MnAgAl2 in P4/mmm, (110) surface, 5.9 Å film by HSE06 hybrid DFT (remark: doubtful: it includes the strain energy of another functional's geometry) -> surface energy 1.20 J m⁻²